{"compound": "TiAu2Zn", "space_group": "Fm-3m", "method": "r2SCAN meta-GGA", "elastic constant (C11) [GPa]": 159, "elastic constant (C12) [GPa]": 149, "elastic constant (C44) [GPa]": 69.4}
{"compound": "orthorhombic C1 Ca1 Ge1 Ru2", "space_group": "No. 63", "method": "r2SCAN meta-GGA", "elastic constant (C44) [GPa]": 39.0, "elastic constant (C55) [GPa]": 72.5, "elastic constant (C66) [GPa]": 58.8}
{"compound": "orthorhombic Ba1 Ca2 Sr5", "space_group": "No. 55", "method": "r2SCAN meta-GGA", "elastic constant (C44) [GPa]": 9.7, "elastic constant (C55) [GPa]": 11.5, "elastic constant (C66) [GPa]": 2.5}
{"compound": "monoclinic La2 S4 Sc1 Y1", "space_group": "No. 10", "method": "r2SCAN meta-GGA", "elastic constant (C44) [GPa]": 72.7, "elastic constant (C55) [GPa]": 72.7, "elastic constant (C66) [GPa]": 52.4, "elastic constant (C15) [GPa]": -30.5, "elastic constant (C25) [GPa]": 30.5, "elastic constant (C35) [GPa]": -0.4}
{"compound": "La8ZnIn2", "space_group": "C2/m", "method": "r2SCAN meta-GGA", "elastic constant (C46) [GPa]": -1.7}
{"compound": "monoclinic Mn1 O8 P2 Zn2", "space_group": "No. 14", "method": "r2SCAN+U", "elastic constant (C46) [GPa]": 0.1}
{"compound": "triclinic Ag1 Mg1 O8 S2", "space_group": "No. 2", "method": "r2SCAN meta-GGA", "elastic constant (C44) [GPa]": 40.4, "elastic constant (C55) [GPa]": 19.8, "elastic constant (C66) [GPa]": 27.8, "elastic constant (C14) [GPa]": 20.4, "elastic constant (C15) [GPa]": 3.0, "elastic constant (C16) [GPa]": -3.7}
{"compound": "monoclinic Cu1 O12 P2 Rb2 V2", "space_group": "No. 14", "method": "r2SCAN meta-GGA", "elastic constant (C46) [GPa]": 1.1}